Calculations on orthorhombic InGa₆As₅Sb₂ (Imm2, No. 44) with r²SCAN yield a cell parameter a of 4.143 Å, a unit cell dimension b of 4.151 Å, a c of 41.04 Å, a D_calc of 5.417 g/cm³, an average nearest-neighbor distance of 2.520 Å and a minimum first-shell coordination distance d_min of As of 2.481 Å.